First-principles data

Task: estimate the DFT (PBEsol) result for Lu3SbO3 (space group C2/m).
Answer: mean first-shell distance at the Lu site 2.197 Å